{"formula": "CH4* → CH3* + H* step on a η2-CuAl(001) slab with Al/Cu termination, Miller indices referred to axes b < c < a", "xc": "rev-vdW-DF2", "remark": "not checked against measurements", "reaction energy E_rxn, non-interacting separate adsorbates [eV]": -0.08}
{"formula": "Si2H6* → SiH3SiH2* + H* on Si-terminated tetragonal WSi2(112) with 9.6 preadsorbed Si atoms/nm²", "case": "surface cell area 1.24 nm²", "xc": "optB88-vdW//rev-vdW-DF2", "remark": "not checked against measurements; the surface itself rearranges", "reaction energy E_rxn, non-interacting separate adsorbates [eV]": -0.65}
{"formula": "the reaction SiH3Cl* → SiH3* + Cl* on Si-terminated Mo3Si(110) precovered with 8.9 Si per nm²", "case": "1.35 nm² cell", "xc": "RPBE//rev-vdW-DF2", "remark": "not checked against measurements", "reaction energy E_rxn, non-interacting separate adsorbates [eV]": -0.88}
{"formula": "Al(CH3)2(Cp)* → Al(CH3)(Cp)* + CH3* on the Al/Ru-terminated RuAl(110) surface", "xc": "optB88-vdW//rev-vdW-DF2", "remark": "this method puts whole depositions too far uphill; an adsorbate's ring lies on the surface, and has nearly left its metal", "reaction energy E_rxn, non-interacting separate adsorbates [eV]": 0.01}